crystal & case & method & remark & result \\
\hline
the reaction chain-C6* → CCCCC* + C* on Ru(10-15) & chain-C6: a chain of bare carbon atoms & harmonic transition-state theory on optB88-vdW//rev-vdW-DF2 & the same calculation in rev-vdW-DF2 missed its lab check on barriers & log10 of the forward rate constant in s⁻¹ at 200 °C 1.0; log10 of the forward rate constant in s⁻¹ at 300 °C 3.1; log10 of the forward rate constant in s⁻¹ at 400 °C 4.6; log10 of the reverse rate constant in s⁻¹ at 300 °C, per site at unit coverages 2.7 \\
formation of Mo(CO)5* and CO* from Mo(CO)6* on molybdenum (110) precovered with NH at an areal density of 4.6 × 10¹⁴ cm⁻² & 1.75 nm² surface supercell & harmonic transition-state theory on optB88-vdW//rev-vdW-DF2 & the same calculation in rev-vdW-DF2 missed its lab check on clean surfaces' barriers; no saddle, as the path falls straight to the products; may be too fast, as any rise to the separated fragments isn't counted & log10 of the forward rate constant in s⁻¹ at 200 °C 11.6; log10 of the forward rate constant in s⁻¹ at 300 °C 11.9; log10 of the forward rate constant in s⁻¹ at 400 °C 12.1; decadic logarithm of the reactive sticking coefficient at 300 °C in the absence of blocking by the layer 0.0 \\
ALD surface step RhCl(PF3)2* + H* → Rh(PF3)2* + HCl* on Rh(111) with 12.7 nm⁻² of preadsorbed H & 1.57 nm² surface supercell & harmonic transition-state theory on RPBE//rev-vdW-DF2 & may be too fast, as any rise to the separated fragments isn't counted & log10 of the forward rate constant in site⁻¹ s⁻¹ at 200 °C and unit coverages 4.6; log10 of the forward rate constant in site⁻¹ s⁻¹ at 300 °C and unit coverages 6.3; log10 of the forward rate constant in site⁻¹ s⁻¹ at 400 °C and unit coverages 7.4 \\
surface step CH$_{3}$OH* + Cl* → CH$_{3}$O* + HCl* on the (111) face of iridium & - & harmonic transition-state theory on r2SCAN+rVV10//rev-vdW-DF2 & the same calculation in rev-vdW-DF2 missed its lab check on barriers & log10 of the forward rate constant in site⁻¹ s⁻¹ at 200 °C and unit coverages -1.4; log10 of the forward rate constant in site⁻¹ s⁻¹ at 300 °C and unit coverages 1.2; log10 of the forward rate constant in site⁻¹ s⁻¹ at 400 °C and unit coverages 3.0; log10 of the reverse rate constant in s⁻¹ at 300 °C, per site at unit coverages 11.6 \\